Calculations on monoclinic ordered Au2Zn0.5Hg0.5GeS4 (Pm) with DFT-r2SCAN (remark: doubtful: the cell and its end members may not have kept one structure) yield an energy of mixing from Au2HgGeS4 and Au2ZnGeS4 in the Pmn21 structure of 4.530 meV/atom.